Simulation summary

When a single ZrOF₂ sheet adopting the NbOI₂ crystal structure (relaxed from a polar start) is calculated with PBEsol (remark: not checked against measurements; it has no polar well), the lattice constant along the metal-oxygen chain axis is 3.952 Å, the lattice constant along the halogen-bridged axis is 6.704 Å, the thickness between its outer atomic planes is 2.57 Å and the metal dimerization (long minus short metal-metal distance across the halogen bridges) is 0.000 Å. We ran PBEsol on single-layer NbOI₂-type TaOBrI in which Br and I occupy alternate bridge sites and each short metal pair straddles a bridging Br (relaxed from a polar start) (remark: not checked against measurements; it has no polar well) and found that its lattice constant along the metal-oxygen chain axis is 3.854 Å, its lattice constant along the halogen-bridged axis is 7.222 Å, its thickness between its outer atomic planes is 4.20 Å and its metal dimerization (long minus short metal-metal distance across the halogen bridges) is 1.279 Å. When a single TaOI₂ sheet adopting the NbOI₂ crystal structure (relaxed from a polar start) is calculated with PBEsol (remark: not checked against measurements; it has no polar well), the lattice constant along the metal-oxygen chain axis is 3.863 Å, the lattice constant along the halogen-bridged axis is 7.406 Å, the thickness between its outer atomic planes is 4.58 Å and the metal dimerization (long minus short metal-metal distance across the halogen bridges) is 1.276 Å.